Compound; Case; Theory; Remark; C_Q (e²qQ/h) of ⁶⁷Zn [MHz]
amorphous oxide of Ga and Zn in the atomic ratio 1:2; Zn atom (bonded to 4 O at 1.92 to 2.05 Å) (the lower in coupling of 2 such), pristine, quenched model 5; HSE06 on r2SCAN geometries; "such values missed their lab check; a learned potential made the glass; the sign means little, as η is near 1"; -23.3